Calculated properties

| Formula | Symmetry | Functional | Result |
|---|---|---|---|
| γ-erbium disilicate | - | r2SCAN | average Bader volume per Er atom 13.1 Å^3; average Bader volume per Si atom 2.7 Å^3; average Bader volume per O atom 15.3 Å^3 |
| Pa₂O₄Se | R3̄m | r2SCAN | average Bader volume per Pa atom 15.5 Å^3; average Bader volume per O atom 10.5 Å^3; average Bader volume per Se atom 27.1 Å^3 |
| α-GaPO4 | P3121 | r2SCAN | average Bader volume per Ga atom 8.5 Å^3; average Bader volume per P atom 2.7 Å^3; average Bader volume per O atom 16.4 Å^3 |
| Sc₄GeC₂ | Cmcm | r2SCAN | average Bader volume per Sc atom 11.3 Å^3; average Bader volume per Ge atom 31.1 Å^3; average Bader volume per C atom 18.7 Å^3 |
| KPaPuS₄ | Imma | r2SCAN+rVV10 | average Bader volume per K atom 22.3 Å^3; average Bader volume per Pa atom 21.0 Å^3; average Bader volume per Pu atom 21.6 Å^3; average Bader volume per S atom 35.6 Å^3 |
| Sc3TiNi8 | R3m | r2SCAN | average Bader volume per Sc atom 10.5 Å^3; average Bader volume per Ti atom 11.0 Å^3; average Bader volume per Ni atom 14.3 Å^3 |
| Hf6C3ON2 | C2/m | r2SCAN | average Bader volume per Hf atom 11.3 Å^3; average Bader volume per C atom 13.5 Å^3; average Bader volume per O atom 11.7 Å^3; average Bader volume per N atom 12.7 Å^3 |
| U₂Ru₃Be | R3̄m | r2SCAN | average Bader volume per U atom 18.4 Å^3; average Bader volume per Ru atom 18.4 Å^3; average Bader volume per Be atom 2.8 Å^3 |
| Rb₃K₄AgF₈ | C2/m | r2SCAN | average Bader volume per Rb atom 24.7 Å^3; average Bader volume per K atom 19.5 Å^3; average Bader volume per Ag atom 22.7 Å^3; average Bader volume per F atom 17.2 Å^3 |
| CuNiTeO6 | P42nm | r2SCAN+U | average Bader volume per Cu atom 7.6 Å^3; average Bader volume per Ni atom 7.4 Å^3; average Bader volume per Te atom 8.7 Å^3; average Bader volume per O atom 11.3 Å^3 |
| TlPb2MnCl8 | P2/m | r2SCAN+U+rVV10 | average Bader volume per Tl atom 24.2 Å^3; average Bader volume per Pb atom 24.0 Å^3; average Bader volume per Mn atom 11.5 Å^3; average Bader volume per Cl atom 31.8 Å^3 |
| FrCs8 | I4/mmm | r2SCAN | average Bader volume per Fr atom 164.6 Å^3; average Bader volume per Cs atom 117.6 Å^3 |